Simulation summary

[rev-vdW-DF2] solid Lu(diglyme)(hfac)3, molecular crystal, space group Pna21, 4 formula units per primitive cell, hypothetical packing copied from the Tb analogue: mean r(Lu–O) = 2.360 Å, shortest intermolecular d(F···H) = 2.43 Å, shortest intermolecular fluorine–fluorine contact distance = 2.71 Å, shortest intermolecular carbon–carbon contact distance = 3.46 Å